With LDA, we obtain for Zr2HfBiN4 in P2/m, monoclinic a mean density of states in a window of roughly ±0.2 eV centred on EF of 0.345 states/eV per atom.
Calculations on AlSnAu2Y in P4/nmm, tetragonal with LAK (remark: doubtful) yield a mean density of states in a window of roughly ±0.2 eV centred on EF of 0.270 states/eV per atom.
Calculations on TaSnS2Se2 in P-3m1 with HSE yield a mean density of states in a window of roughly ±0.2 eV centred on EF of 0.316 states/eV per atom.
Calculations on TiMo4Al in C2/m (+1.5% uniaxial strain along [001], other dimensions held) with BEEF-vdW yield a mean density of states in a window of roughly ±0.2 eV centred on EF of 0.844 states/eV per atom.